First-principles data

## unsupported 6-cation-layer HfO2 (100) slab cleaved from the antipolar Pbca phase, clean surfaces, biaxial strain ε = -3%, indices of the 10.0 × 5.2 × 5.0 Å bulk cell
r2SCAN+rVV10 results
remark: not checked against measurements; it may have no barrier to the lower form; only metastable
mean M–(μ_2-O) bond distance on the face with the higher vacuum energy level: 2.00 Å
mean Bader charge on O atoms coordinated to 2 cations on the higher-vacuum-level face: -1.27 e
mean M–(μ_3-O) bond distance on the face with the higher vacuum energy level: 2.09 Å
mean Bader charge on O atoms coordinated to 3 cations on the higher-vacuum-level face: -1.31 e

## reaction Al(EtCp)Cl2* → Al(EtCp)Cl* + Cl* on Al-terminated NiAl(100)
harmonic transition-state theory on r2SCAN+rVV10//rev-vdW-DF2 results
remark: the same calculation in rev-vdW-DF2 missed its lab check on barriers; an adsorbate's ring lies on the surface, and has nearly left its metal
log10 of the forward rate coefficient in s⁻¹ at 200 °C: 6.6
log10 of the forward rate coefficient in s⁻¹ at 300 °C: 7.6
log10 of the forward rate coefficient in s⁻¹ at 400 °C: 8.2
log10 of the site-normalized backward rate constant in s⁻¹ at unit coverages, 300 °C: 8.4

## the aqueous cleavage of the Ge-Ge bond of Ge(GeH3)(OH)F-GeH3 (a cluster model of germanium) by HF, 3 further explicit waters, etchant at 1 mol/L, associative path
ωB97M-V/SMD//B3LYP-D4 results
remark: this method missed its lab check; the change with temperature is unreliable; ωB97M-V's barriers for Ge and SiGe are far above those from measured etch rates
Gibbs energy of activation at 80 °C taken as the largest increase from the reactants or any preceding minimum: 148.6 kJ/mol
log10(k_Eyring/s⁻¹) per bond at 80 °C with 1 mol/L etchant: -9.1

## cyclic CH2CH2CH2CH2CH adsorbed on the Rh(100) surface
RPBE//rev-vdW-DF2 results
remark: the same calculation in rev-vdW-DF2 missed its lab check; some starts fell apart, so it may be short-lived
formation energy relative to CH4(g) and H2(g): 5.04 eV

## amorphous In-Ga-O with In:Ga = 1:1, In atom (bonded to 6 O at 2.06 to 2.49 Å), quenched, defect-free, sample ID 7
r2SCAN with semicore states results
remark: such values missed their lab check, which had only other elements; a learned potential made the glass
C_Q(¹¹⁵In): 373 MHz

## heavily doped InSb (F-43m) with 6.25% substitution of Sb by Ge ([Ge] = 9.0×10²⁰ cm⁻³), ordered doping with neutral centers, lattice parameters constrained to undoped r2SCAN+rVV10 values, excluding spin-orbit coupling
HSE06 on r2SCAN geometries results
remark: not checked against measurements
Fermi energy measured down from the top of the valence band in the dopant-free host with as many holes and a uniform neutralizing background: 0.316 eV

## monoclinic ZrO2, silicon atom occupying a zirconium lattice site neighboring a hydrogen interstitial defect, q = 0, S = 1/2, approximately C1 symmetry
hybrid DFT (HSE06) results
remark: this charge is never the stable one
integrated spin density summed over all H sites: 0.23 electrons
integrated spin density summed over all O sites: 0.35 electrons
integrated spin density summed over all Si sites: 0.39 electrons
integrated spin density summed over all Zr sites: 0.03 electrons

## ZrHfO4 (Pc), magnesium atom occupying a hafnium lattice site neighboring a titanium atom occupying a hafnium lattice site, atomically ordered alloy, global-minimum geometry for each charge state q
hybrid DFT (HSE06) results
remark: not checked against measurements
relaxation volume for q = -2, E_F at the VBM: -0.5 Å^3
defect relaxation volume in charge state -2 at E_F = E_CBM: -4.0 Å^3
∂E^f/∂ε_biax, (001) plane, tensile ε > 0, q = -2, E_F = VBM: 27 meV/%
linear coefficient of E_f(ε) for uniaxial stress in the [100] direction, ε > 0 in tension, charge state -2, ε_F at the VBM: 23 meV/%